Hf2TlH (P4/nmm, tetragonal)
functional: r²SCAN
formation enthalpy: -0.15 eV atom⁻¹

ThNi2Ir3(11-20) surface (P6/mmm, hexagonal), non-spin-polarized
functional: r²SCAN
electron work function: 4.46 eV